DFT results

formula, space group, case, method, result
monoclinic GeSi2O6, No. 5, -, MACE-MPA-0+D3(BJ) (machine-learned potential), volume 13.0 Å³/atom
tetragonal Ca5Sm2Fe4Sn13, No. 83, -, PBE, energy of formation -0.38 eV/atom
monoclinic Cd4P6ICl, No. 5, -, r2SCAN, lattice constant a 8.191 Å; lattice constant b 9.226 Å; lattice constant c 7.567 Å; density 4.705 g/cm³; mean distance to the nearest neighbour 2.432 Å; β of the conventional cell 99.98 °
trigonal HfZrMoN3, No. 156, biaxially strained by +2.4% in the (0001) plane, MACE-MPA-0 (machine-learned potential), "energy relative to the unstrained cell 18.50 meV/atom; mean in-plane stress, positive in tension 10.78 GPa"